Computed values

| formula | symmetry | system | theory | remark | result |
|---|---|---|---|---|---|
| orthorhombic AlCo<sub>4</sub>Y | Cmmm, orthorhombic | - | r2SCAN | - | V/N 14.6 Å^3/atom |
| rhombohedral Ga<sub>5</sub>InN<sub>4</sub> | R3m, rhombohedral | - | r2SCAN | - | V/N 13.5 Å^3/atom |
| triclinic AuCu<sub>4</sub>O<sub>4</sub>P | P1, triclinic | - | r²SCAN+rVV10 | - | density ρ 7.79 g/cm^3; energy above the convex hull of competing phases 48 meV/atom; energy of cohesion 4.60 eV per atom; D(E<sub>F</sub>) 0.16 per eV per atom |
| Ba2NiSeO6 | R-3m | - | r²SCAN+U | - | density ρ 6.35 g/cm^3; energy above the convex hull of competing phases 63 meV/atom |
| Cr3TaS8 | P-6m2 | - | r2SCAN | - | magnetization M 0.05 μB per atom |
| tetragonal As<sub>4</sub>Ga<sub>2</sub>MgSi | I-42m, tetragonal | - | r2SCAN | - | V/N 23.1 Å^3/atom |
| hexagonal Al<sub>5</sub>C<sub>6</sub>CrTa<sub>12</sub> | P-62m, hexagonal | double counting: fixed, bands: r2scan, kelvin: 600 | r²SCAN+DMFT at 600 K with a fixed double counting | - | share of the density of states projected onto magnetic ions at the poorer gap edge in dynamical mean-field theory (0 if there is no gap or a wide band sets it) 0.00 % |
| rhombohedral Al<sub>3</sub>C<sub>2</sub>N | R-3m, rhombohedral | - | r2SCAN | - | formation energy per atom -0.51 eV per atom |
| triclinic AuBiO<sub>5</sub>S | P-1, triclinic | - | r²SCAN+rVV10 | - | formation energy per atom -1.16 eV per atom |
| tetragonal BeCo<sub>4</sub>Pd<sub>6</sub>Pt<sub>4</sub> | I4/mmm, tetragonal | - | r2SCAN | - | magnetization M 0.66 μB per atom |
| tetragonal B<sub>2</sub>Co<sub>5</sub>Nb<sub>3</sub> | P4/mbm, tetragonal | - | r2SCAN | the magnetic order is undecided | maximum on-site magnetic moment 1.21 Bohr magnetons; magnetization 0.60 T; absolute DOS spin polarization at E<sub>F</sub> 77 %; min(E<sub>non</sub>-FM) − E<sub>FM</sub> 1 meV per magnetic atom |
| triclinic Bi<sub>2</sub>FeMnO<sub>6</sub> | P1, triclinic | - | r2SCAN | - | bulk modulus B 106 GPa |
| tetragonal AlCoGa<sub>4</sub> | I4/mcm, tetragonal | - | r2SCAN | - | G-modulus 42 GPa; modulus of elasticity 110 GPa |
| trigonal CoCr<sub>3</sub>Te<sub>6</sub> | P-31m, trigonal | double counting: fixed, kelvin: 600 | r²SCAN+DMFT at 600 K with a fixed double counting, paramagnetic | - | paramagnetic DMFT band gap 0.0 eV; DMFT long-time local moment along one axis in the paramagnetic state, maximum over sites 3.37 Bohr magnetons; largest unscreened (instantaneous) local moment along one axis within DMFT 3.60 Bohr magnetons |
| Ge2Si3Se5 | C222 | - | PET-MAD, harmonic, on a structure that the potential relaxed and DFT didn't | - | MLIP-predicted lowest ω<sub>opt</sub>(Γ) (< 0 if imaginary) -9 cm⁻¹; MLIP highest zone-center phonon frequency without the non-analytical correction 528 cm⁻¹; lowest vibrational wavenumber among modes that double the unit cell (machine-learned force field, negative when imaginary) -9 cm⁻¹; maximum phonon frequency (machine-learning potential) 528 cm⁻¹ |
| monoclinic Bi<sub>4</sub>Fe<sub>2</sub>O<sub>9</sub> | Pc, monoclinic | - | r²SCAN+U | - | magnetization M 0.00 μB per atom |